| formula | space group | functional | remark | formation energy referenced to the I4/mmm phases of PbSe and GeSe [meV per atom] |
|---|---|---|---|---|
| Pb3GeSe4 | I4/mmm | DFT (LDA) | doubtful: the cell and its end members may not have kept one structure | 39.19 |